Sc₂Ba₃O₆ in I4/mmm, tetragonal
functional: r²SCAN
bulk modulus K: 102 GPa

YMg₃AsO₁₆S₃ in P4̄m2, tetragonal
functional: r²SCAN
bulk modulus K: 108 GPa

Gd₁₅PbO₂₄ in P1, triclinic
functional: r²SCAN
bulk modulus K: 139 GPa

palladium cobaltate delafossite
functional: r²SCAN
bulk modulus K: 229 GPa
observed: bulk modulus 224 GPa (delafossite, 3rd-order Birch-Murnaghan fit, high-pressure XRD)